With DFT-r2SCAN, we obtain for Ru2NbIn (P4/mmm, No. 123) an absorption cross section per particle volume (C_abs/V) for a small sphere immersed in water, 400 to 700 nm of 7.5 μm²/μm³ and an absorption cross section per particle volume (C_abs/V) for a small sphere immersed in water, 700 to 1350 nm of 2.3 μm²/μm³.